First-principles data

With DFT-r2SCAN, we obtain for Rb2HfF6 [P-3m1, no. 164] a centre of the filled Rb p states of -6.25 eV and a height of the F p band's lower edge above the Rb p band's upper edge of 3.85 eV.